| Formula | Case | Method | Remark | ΔEB(Ga 2p) relative to the Ga average in the defect-free film (mean of 5 sites where the atom is Ga) [eV] | Minimum Ga 2p core-level binding-energy shift over 5 Ga sites (relative to the Ga mean in the defect-free film) [eV] | Ga 2p core-level binding energy shift relative to the Ga average in the defect-free film (maximum over 5 sites where the atom is Ga) [eV] |
|---|---|---|---|---|---|---|
| amorphous InGaZnO4 (cooled at 3 K/ps) | nearest metal to an H on metal at an O vacancy holding two H (charge +2) | r2SCAN ΔSCF | not checked against measurements; a learned potential made the glass; without the cell's charged background, about 0.2 eV higher per unit of positive charge; some sites include a lasting rearrangement of the glass | 0.22 | -0.05 | 0.45 |